First-principles data

With LDA (VWN), we obtain for Na₂LiFeH₆ (space group P3̄m1) (uud state) (remark: doubtful: the smearing may have much effect on the result) a total energy with respect to the ferromagnetically initialised state of 1.057 meV per Fe atom.

Calculations on Zr₂VFe₃ (space group R3̄m) (uud state) with WC (remark: doubtful: it includes the strain energy of another functional's geometry) yield a total energy with respect to the ferromagnetically initialised state of 45.14 meV per Fe atom.

With LDA, we obtain for NaFeH₃ (space group P6₃/mmc) (uudd state) (remark: doubtful) a total energy with respect to the ferromagnetically initialised state of 5.944 meV per Fe atom.

With PBEsol, we obtain for KFeO₃ (space group Pm3̄m) (120-degree spiral spin configuration) (remark: doubtful) a total energy with respect to the ferromagnetically initialised state of 204.3 meV per Fe atom.

With HSE06, we obtain for TiFeN (space group P4/nmm) (uudd state) (remark: doubtful) a total energy with respect to the ferromagnetically initialised state of 419.3 meV per Fe atom.

Calculations on FeIr₂ (space group C2/m) (uud state) with LDA (remark: doubtful) yield a total energy with respect to the ferromagnetically initialised state of -3.081 meV per Fe atom.

Calculations on Zr₂FeIr (space group P4/mmm) (120-degree spiral spin configuration) with PBEsol (remark: doubtful) yield a total energy with respect to the ferromagnetically initialised state of 21.40 meV per Fe atom.

With PBEsol, we obtain for Cu₂FeSiS₄ (space group Pmn2₁) (uudd state) (remark: doubtful) a total energy with respect to the ferromagnetically initialised state of -36.32 meV per Fe atom.

Calculations on LaFeO3 (space group R-3c) (spins up-up-down-down) with PBEsol (remark: doubtful) yield a total energy with respect to the ferromagnetically initialised state of 103.8 meV per Fe atom.

With HSE06, we obtain for SrMoFeP2 (space group I-4m2) (spins 120° spiral) (remark: doubtful) a total energy with respect to the ferromagnetically initialised state of 23.98 meV per Fe atom.

With HSE06, we obtain for FePd2Zn (space group I4/mmm) (spins up-up-down-down) (remark: doubtful) a total energy with respect to the ferromagnetically initialised state of 80.13 meV per Fe atom.

With HSEsol, we obtain for HfFe2 (space group Fd-3m) (spins tetrahedral) (remark: doubtful) a total energy with respect to the ferromagnetically initialised state of 411.7 meV per Fe atom.

With sX-LDA, we obtain for SrFeBi₂O₆ (space group R3) (uud state) (remark: doubtful: the k-mesh, or the interpolation on it, may be too coarse) a total energy with respect to the ferromagnetically initialised state of -2.511 meV per Fe atom.

Calculations on YFe₄Cu₃O₁₂ (space group Im3̄) (uudd state) with mBEEF (remark: doubtful) yield a total energy with respect to the ferromagnetically initialised state of -191.5 meV per Fe atom.